At the TM level, HfTiI₅Br [Cm] ((1+1) SL) (remark: doubtful: the k-mesh, or the interpolation on it, may be too coarse) shows a spin polarisation near the Fermi level of 54.46 % and a largest spin moment on one atom of 0.724 μB.
According to DFT (r2SCAN), Mn₂Fe₄SnSi [P4/mmm] ((1+1) SL) (remark: doubtful: the average over energy may be far from the value at the Fermi level itself, and can even change the other way) has a spin polarisation near the Fermi level of -23.66 %.
According to OFR2, SmOBr [P4/nmm] has a spin polarisation near the Fermi level of 99.99 % and a largest spin moment on one atom of 4.841 μB.